crystal, symmetry, method, volume per atom [Å3/atom]
NbTiB2, Amm2, r²SCAN+rVV10, 10.9